Calculated properties

crystal & symmetry & functional & E_f [eV/atom] \\
\hline
YSc3AlN5 & R3m, No. 160 & DFT (LDA) & -2.1 \\